DFT results

* amorphous Si3N4 with 4.3 F and 4.3 NH per nm², intact adsorbed EtOH, coverage 0.86 per nm²: r²SCAN on r²SCAN+rVV10 geometries (remark: one small patch, and a learned potential made the glass; the surface is metastable, as it has a lower form) change in vacuum level on adsorption (after minus before) -0.58 eV
* H$_{2}$ on aluminum-terminated γ-TiAl(110) with a pre-existing chlorine coverage of 11.0 atoms per nm², surface cell area 1.37 nm²: RPBE//rev-vdW-DF2 (remark: the same calculation in rev-vdW-DF2 missed its lab check on clean surfaces; the surface itself rearranges; the layer rearranges into a lower form than its reference; may include a further rebuilding of the surface; the layer is metastable) adsorption energy E$_{ads}$ (negative = bound) 0.02 eV, weakening of adsorption relative to the clean surface (positive if weaker) 0.02 eV